DFT results

Ba₃SnS₅ [I4/mcm], under biaxial strain of +1% in the (001) plane by GGA-PBEsol -> electron band mass 0.65 m0